DFT results

*MoOF<sub>4</sub> → *MoF<sub>4</sub> + *O on Mo(110) predosed with oxygen to 8.0 atoms nm⁻², 1.12 nm² cell
functional: harmonic transition-state theory on RPBE//rev-vdW-DF2
remark: the layer rearranges into a higher form than its reference, and a lower one may exist
log10 of the rate constant of the forward reaction in s⁻¹ at 200 °C: 12.5
log10 of the rate constant of the forward reaction in s⁻¹ at 300 °C: 12.6
log10 of the rate constant of the forward reaction in s⁻¹ at 400 °C: 12.6
lg(k<sub>rev</sub>/s⁻¹) at 300 °C, site-normalised, unit coverages: 6.6
log10 of the reactive sticking coefficient at 300 °C, neglecting site blocking by the layer: -1.9

H-transfer step from adsorbed Ru(CH<sub>2</sub>CHCH<sub>2</sub>) to the Ru(0001) surface, Ru(CH<sub>2</sub>CHCH<sub>2</sub>)* → Ru(CH<sub>2</sub>CCH<sub>2</sub>)* + H*
functional: harmonic transition-state theory on r2SCAN+rVV10//rev-vdW-DF2
remark: the same calculation in rev-vdW-DF2 missed its lab check on barriers
log10 of the rate constant of the forward reaction in s⁻¹ at 200 °C: 8.5
log10 of the rate constant of the forward reaction in s⁻¹ at 300 °C: 9.1
log10 of the rate constant of the forward reaction in s⁻¹ at 400 °C: 9.6
lg(k<sub>rev</sub>/s⁻¹) at 300 °C, site-normalised, unit coverages: 6.7

the reaction RhCl(PF3)2* + BH2* → Rh(PF3)2* + BH2Cl* on Rh(111)
functional: harmonic transition-state theory on rev-vdW-DF2
remark: this method missed its lab check on barriers; further bonds break past the saddle
log10 of the forward rate constant in s⁻¹ at 200 °C, per site at unit coverages: 7.9
log10 of the forward rate constant in s⁻¹ at 300 °C, per site at unit coverages: 8.7
log10 of the forward rate constant in s⁻¹ at 400 °C, per site at unit coverages: 9.3
lg(k<sub>rev</sub>/s⁻¹) at 300 °C, site-normalised, unit coverages: 11.1

reaction chd* → cyclo[CH2CHCHCHCHCH]* + H* on Ir(111) precovered with 11.6 F per nm², 1.03 nm² cell, chd: 1,3-cyclohexadiene
functional: harmonic transition-state theory on RPBE//rev-vdW-DF2
remark: may be too fast, as any rise to the separated fragments isn't counted
log10 of the rate constant of the forward reaction in s⁻¹ at 200 °C: 8.0
log10 of the rate constant of the forward reaction in s⁻¹ at 300 °C: 8.9
log10 of the rate constant of the forward reaction in s⁻¹ at 400 °C: 9.5

SiH<sub>4</sub>* → SiH<sub>3</sub>* + H* on Si-terminated C54-TiSi<sub>2</sub>(111) with 10.3 Cl/nm² preadsorbed, 1.36 nm² cell
functional: harmonic transition-state theory on r2SCAN+rVV10//rev-vdW-DF2
remark: the same calculation in rev-vdW-DF2 missed its lab check on clean surfaces' barriers; the surface itself rearranges; the layer rearranges into a lower form than its reference; the layer has a lower arrangement that the search missed; counts from the reactant's rearranged layer; the top may be too high, as its layer is in a higher form than the reactant's; may include a further rebuilding of the surface
log10 of the rate constant of the forward reaction in s⁻¹ at 200 °C: 0.8
log10 of the rate constant of the forward reaction in s⁻¹ at 300 °C: 2.5
log10 of the rate constant of the forward reaction in s⁻¹ at 400 °C: 3.6